Simulation summary

TlSbO3 (P-31c, No. 163)
functional: r2SCAN+rVV10
mean time between polar-phonon emission events for a hot hole: 3.7 fs
hot-hole cooling rate due to polar phonons: 14.340 eV/ps
hot-hole effective mass: 0.894 m0
inverse effective permittivity 1/ε(∞) − 1/ε(0) for cooling by polar phonon emission: 0.1414